InAl5N4As2 [R3, No. 146]; PET-OMAD-S (machine-learned potential) (remark: without LO-TO splitting); highest optical phonon frequency at Γ 798 cm^-1
RbK3Na4S4 (rubidium potassium sodium sulfide) [I4mm, No. 107], +1.8% [100]/[001] shear strain; DFT (PBEsol) (remark: without LO-TO splitting); highest optical phonon frequency at Γ 240 cm^-1
In5P3Sb2 [R3m, No. 160]; PET-OMAD-S (machine-learned potential) (remark: without LO-TO splitting); highest optical phonon frequency at Γ 309 cm^-1
Sn2GeSi9 [P3m1]; rev-vdW-DF2 (remark: without LO-TO splitting); highest optical phonon frequency at Γ 465 cm^-1
Fr3CsBr4F4 [Amm2]; PET-MAD-S 1.6 (machine-learned potential) (remark: without LO-TO splitting); highest optical phonon frequency at Γ 275 cm^-1
ZrTiPd2Cu2In2 [P-4m2, No. 115]; HSE06 hybrid DFT (remark: without LO-TO splitting); highest optical phonon frequency at Γ 217 cm^-1
HfTaN (hafnium tantalum nitride) [Cmmm, No. 65]; PET-OMAD-S (machine-learned potential) (remark: without LO-TO splitting); highest optical phonon frequency at Γ 655 cm^-1
Cd4MgSe5 (cadmium magnesium selenide) [I-4m2, No. 119]; DFT (PBEsol) (remark: without LO-TO splitting); highest optical phonon frequency at Γ 295 cm^-1